Calculated properties

a (010)-oriented Pd2Bi surface in Cmc21 (18.2-Å-thick slab) was studied in r2SCAN+SOC (remark: doubtful: it includes the strain energy of another functional's geometry), where its surface energy per unit area equals 0.8 J/m^2.
Within GGA-PBEsol, the (010) surface of RuPtO4 in P21/c (4.5 Å film) is found to have a surface energy per unit area of 1.5 J/m^2.
a (111)-oriented Cu3Sn surface in Pm-3m (11.0-Å-thick slab) was studied in PET-OMat-S (machine-learned potential), where its surface energy per unit area equals 0.7 J/m^2.
a (11-20)-oriented ScNi2Sb surface in P63/mmc (10.5-Å-thick slab) was studied in PET-OMat-S (machine-learned potential), where its surface energy per unit area equals 1.3 J/m^2.
a (11-20)-oriented AuAg4In surface in P3m1 (4.4-Å-thick slab) was studied in HSEsol (remark: doubtful: it includes the strain energy of another functional's geometry), where its surface energy per unit area equals 1.0 J/m^2.
Within r²SCAN, a (100)-oriented MnCoNi2 surface in I4/mmm (3.5-Å-thick slab) (remark: doubtful: it includes the strain energy of another functional's geometry) is found to have a surface energy per unit area of 2.0 J/m^2.
a (110)-oriented Ca5Au4Ge surface in P4/mmm (10.0-Å-thick slab) was studied in PET-OMAD-S (machine-learned potential), where its surface energy per unit area equals 0.6 J/m^2.
Within r²SCAN, the (010) surface of MgCdSe2 in Cm (10.6 Å film) is found to have a surface energy per unit area of 0.5 J/m^2.
Within r2SCAN+SOC, a (100)-oriented NbPd surface in C2/m (13.6-Å-thick slab) is found to have a surface energy per unit area of 1.9 J/m^2.
Within r2SCAN+rVV10, a (100)-oriented SrMgPdSi2 surface in I-4m2 (8.5-Å-thick slab) is found to have a surface energy per unit area of 1.2 J/m^2.
Within HSE, a (101)-oriented PtAu4Cu5 surface in P4/mmm (11.0-Å-thick slab) (remark: doubtful: it includes the strain energy of another functional's geometry) is found to have a surface energy per unit area of 1.3 J/m^2.
Within HISS, a (100)-oriented Cs2CaI4 surface in I4/mmm (15.1-Å-thick slab) (remark: doubtful: it includes the strain energy of another functional's geometry) is found to have a surface energy per unit area of 0.1 J/m^2.
Within GGA-PBEsol, a (11-20)-oriented Nb4AlC2P surface in P-6m2 (4.8-Å-thick slab) is found to have a surface energy per unit area of 2.7 J/m^2.
Within HISS, a (001)-oriented CoTi2S4 surface in C2/m (5.1-Å-thick slab) (remark: doubtful: it includes the strain energy of another functional's geometry) is found to have a surface energy per unit area of 1.5 J/m^2.
a (100)-oriented Ag2CuSnSe4 surface in I-42m (8.5-Å-thick slab) was studied in SevenNet-l3i5 (machine-learned potential), where its surface energy per unit area equals 0.4 J/m^2.
Within GGA-PBEsol, the (11-20) surface of Cd2ZnSSe2 in P3m1 (4.1 Å film) is found to have a surface energy per unit area of 0.3 J/m^2.
Within HSE, a (110)-oriented Ca2LaRh surface in Cmcm (3.7-Å-thick slab) (remark: doubtful: it includes the strain energy of another functional's geometry) is found to have a surface energy per unit area of 0.7 J/m^2.
a (100)-oriented Pb2SeTe surface in I41/amd (15.7-Å-thick slab) was studied in GGA-PBEsol (remark: doubtful), where its surface energy per unit area equals 0.2 J/m^2.
The (100) surface of NpRh2Ge2 in I4/mmm (4.0 Å film) was studied in DFT-LDA (remark: doubtful: it includes the strain energy of another functional's geometry), where its surface energy per unit area equals 1.7 J/m^2.
The (001) surface of Au5Ag6Sn in Immm (18.4 Å film) was studied in HSE (remark: doubtful: it includes the strain energy of another functional's geometry), where its surface energy per unit area equals 1.0 J/m^2.
Within r2SCAN+SOC, a (001)-oriented LaO3 surface in Cmcm (8.3-Å-thick slab) (remark: doubtful: it includes the strain energy of another functional's geometry) is found to have a surface energy per unit area of 0.6 J/m^2.
Within HSE, a (10-11)-oriented Ta6Zn7 surface in R-3m (4.3-Å-thick slab) (remark: doubtful: it includes the strain energy of another functional's geometry) is found to have a surface energy per unit area of 2.4 J/m^2.
Within PET-MAD-S 1.6 (machine-learned potential), a (11-20)-oriented Sr2AuAl surface in R3m (9.0-Å-thick slab) is found to have a surface energy per unit area of 0.7 J/m^2.
The (100) surface of Zr2AlSi2 in Immm (7.7 Å film) was studied in GGA-PBEsol, where its surface energy per unit area equals 2.0 J/m^2.